First-principles data

## pyrite-type PtP2 (Pa-3)
r2SCAN results
static k value: 20.0

## BaYAgTe2Se (Cmcm)
r2SCAN and r2SCAN+rVV10 results
static k value: 15.2

## TaCoGe (F-43m)
r2SCAN results
static k value: 27.5

## ordered Ga0.2Al0.8Sb (Imm2)
r2SCAN and r2SCAN+rVV10 results
static k value: 12.2

## BaPdTeO6 (P312)
r2SCAN results
static k value: 10.2

## melilite-type Y2Be2GeO7
r2SCAN results
static k value: 12.1

## C16H8O10V2 (I4122)
r2SCAN+rVV10 and HSE06 results
static k value: 2.8

## orthorhombic ZnGeN2
r2SCAN results
static k value: 10.0

## InSe2 (C2/m)
r2SCAN and r2SCAN+rVV10 results
static k value: 14.2

## NbV3O8 (Cm)
r2SCAN+U and HSE06 results
static k value: 15.5

## RbFeCl3·2H2O (Pcca)
r2SCAN+U and HSE06 results
static k value: 8.9

## KAgF4 (I4/mcm)
r2SCAN results
static k value: 4.6

## AgMg2GaTe4 (I-42m)
r2SCAN and r2SCAN+rVV10 results
static k value: 8.9

## CaAl2Si2O8 (P-3c1)
r2SCAN results
static k value: 6.1
lab value: CaAl2Si2O8 (anorthite, P-1): static permittivity = 7.4 (ceramic, microwave frequency)

## Ag2ZnI4 (Pmn21)
r2SCAN and r2SCAN+rVV10 results
static k value: 6.2

## Mg2CdTe3 (Cc)
r2SCAN and r2SCAN+rVV10 results
static k value: 8.1